DFT results

Rb3PbNp3Se8 [R-3m]
functional: r2SCAN+rVV10
minimum neptunium–selenium bond distance d_min: 2.86 Å
minimum lead–selenium bond distance d_min: 3.04 Å
minimum rubidium–selenium bond distance d_min: 3.42 Å

AgSr₂Ge [P2₁/m]
functional: r2SCAN meta-GGA
minimum silver–germanium bond distance d_min: 2.77 Å
minimum strontium–silver bond distance d_min: 3.18 Å

CuTl₃O₂ [Pnnm]
functional: r2SCAN+rVV10
minimum copper–oxygen bond distance d_min: 1.79 Å
minimum thallium–oxygen bond distance d_min: 2.36 Å

AgCoRb₂H₆ [P3̄m1]
functional: r2SCAN meta-GGA
minimum cobalt–hydrogen bond distance d_min: 1.56 Å
minimum silver–hydrogen bond distance d_min: 2.12 Å
minimum rubidium–hydrogen bond distance d_min: 2.94 Å